- gallium phosphide (GaP), Cr<sub>Ga</sub> defect, charge -2, spin 5/2, about Td symmetry, nucleus: Ga with 4 P at 2.35 to 2.36 Å, 7.72 Å from the atom with the most spin, mean of 12 alike: DD-PBE0 on HSE06 geometries (remark: the isotropic part lacks core polarization) gallium-69 contact hyperfine constant 3.49 MHz, b(⁶⁹Ga) (axial hf term, A∥ = a + 2b) 0.12 MHz
- gallium nitride (GaN), (S<sub>N</sub>–Va<sub>Ga</sub>) defect complex, charge +1, spin 3/2, about C3v symmetry, nucleus: Ga with 4 N at 1.94 to 1.98 Å, 4.95 Å from the atom with the most spin: DD-PBE0 on HSE06 geometries (remark: the ground state is unsure; the isotropic part lacks core polarization) gallium-69 contact hyperfine constant -2.41 MHz, b(⁶⁹Ga) (axial hf term, A∥ = a + 2b) 0.20 MHz
- beta-Ga2O3 [C2/m], Li on Ga's site, charge +1, spin 3/2, on the Ga site with 4 O at a mean 1.84 Å, about Cs symmetry, nucleus: Ga with 6 O at 1.93 to 2.06 Å, 4.39 Å from the atom with the most spin, mean of 2 alike: r²SCAN on HSE06 geometries (remark: the ground state is unsure; the isotropic part lacks core polarization; in a test radical the isotropic part was over 25% off the all-electron value) gallium-69 contact hyperfine constant -20.0 MHz, b(⁶⁹Ga) (axial hf term, A∥ = a + 2b) -0.23 MHz
- gallium arsenide (GaAs), (S<sub>As</sub>–Va<sub>Ga</sub>) defect complex, charge 0, spin 1, about Cs symmetry, nucleus: Ga with 4 As at 2.44 to 2.47 Å, 2.44 Å from the atom with the most spin, mean of 2 alike: HSE06 (remark: the ground state is unsure; the isotropic part lacks core polarization) gallium-69 contact hyperfine constant -25.1 MHz, b(⁶⁹Ga) (axial hf term, A∥ = a + 2b) 1.87 MHz